Computed values

| Formula | Symmetry | Case | Functional | Remark | Result |
|---|---|---|---|---|---|
| niobium digermanide | P6$_{2}$22 | - | r²SCAN | - | volume 16.2 Å³ per atom |
| hafnium ditelluride | I4/mmm | - | SCAN+rVV10 | - | formation energy -0.25 eV per atom |
| CdSiPAs | I2$_{1}$2$_{1}$2$_{1}$ | - | r2SCAN+D3(BJ) | - | theoretical band gap 1.47 eV |
| Cd$_{3}$PFI$_{2}$ | Pm | - | optB88-vdW | - | mean electron effective mass 0.19 electron masses |
| TaWTiC$_{3}$ | R3 | - | PET-OMAD-S (machine-learned potential) | without LO-TO splitting | highest zone-center phonon frequency 584 cm⁻¹ |
| Zn$_{4}$S$_{2}$SeTe | R3m | - | r²SCAN | - | theoretical band gap 0.80 eV |
| BaPdCuGa | R3m | biaxial ε$_{∥}$ = -1.5%, (0001) plane | PBEsol | - | volume 22.1 Å³ per atom |
| Ca$_{4}$La$_{2}$AlInO$_{2}$ | I4/mmm | - | LDA | - | formation energy -1.51 eV per atom |
| dicobalt silicide | P-62m | lattice fixed to that of Pd$_{2}$Si | BEEF-vdW | - | net magnetic moment 0.71 μB per atom |
| Pb$_{3}$S$_{2}$I$_{2}$ | C2/m | - | SCAN+rVV10 | - | formation energy -0.72 eV per atom |
| RaMg$_{2}$TeS$_{2}$ | Immm | - | r²SCAN | doubtful | hole mass (harmonic mean over directions) 0.456 m_e |
| ordered Ga$_{0.2}$Al$_{0.8}$As | I-4m2 | - | PBEsol | - | formation energy -0.41 eV per atom |